We ran r²SCAN+rVV10 on ordered In2Se2.5S0.5 (C2/m) and found that its energy of formation is -0.62 eV per atom.
We ran r²SCAN on Zn2Pt2Ca3P4 (P-3m1) and found that its density is 5.90 g/cm³, its energy above competing phases is 23 meV/atom, its cohesive energy is 4.17 eV/atom and its states at Fermi level is 0.23 per eV per atom.
We ran r²SCAN+rVV10 on a Bi3PbS6(110) slab (Cmc21) (remark: perhaps lowered by a distortion) and found that its surface energy is 0.32 J/m².
When Ga3CoY4 (Pmm2) is calculated with r²SCAN, the density is 5.59 g/cm³, the energy above competing phases is 69 meV/atom, the cohesive energy is 4.26 eV/atom and the states at Fermi level is 0.64 per eV per atom.
We ran r²SCAN on ordered Zr0.8Ti0.2N (C2/m) and found that its net moment is 0.00 μB per atom.
We ran r²SCAN on Pd3NiCaO8 (R-3m) and found that its density is 5.22 g/cm³, its energy above competing phases is 31 meV/atom and its cohesive energy is 4.28 eV/atom.
We ran PBEsol on Pt2Mo-type Ni2Mo (Immm) and found that its volume is 11.9 Å³ per atom.
We ran r²SCAN+rVV10 on WLa6O12 (R-3) and found that its density is 6.66 g/cm³ and its cohesive energy is 7.12 eV/atom.
When the (110) surface of Ho2Nb3Si4 (P21/c) is calculated with r²SCAN, the surface energy is 2.16 J/m².
We ran r²SCAN on ZrBa2O3 (Immm) and found that its elongation of the equilibrium shape is 1.34, its flatness of the equilibrium shape is 1.27, its share of the equilibrium shape on its main form of face is 43 %, its mean surface energy of the equilibrium shape is 0.654 J/m², its formation energy of a 5 nm particle is -2.766 eV per atom and its sphericity of the equilibrium shape is 0.85.
We ran HSE06 on SnLaSbO6 (P312) and found that its calculated least direct gap is 5.18 eV.
We ran PBEsol on Cu8Ge (I4/mmm) and found that its shear modulus is 50 GPa and its Young's modulus is 135 GPa.